Simulation summary

4H-SiC, V_C–V_Si complex, 4H polytype, charge -3, spin 1/2, on the hexagonal site of C and the quasi-cubic site of Si, about Cs symmetry, nucleus: C with 4 Si at 1.88 to 1.90 Å, 1.9 Å from the atom with the most spin, mean of 2 alike | r2SCAN on HSE06 geometries (remark: in a test radical the isotropic part was over 25% off the all-electron value) | ¹³C isotropic hyperfine parameter a_iso: 16.9 MHz | dipolar part of the ¹³C hyperfine interaction, (A∥ − A_iso)/2: 3.21 MHz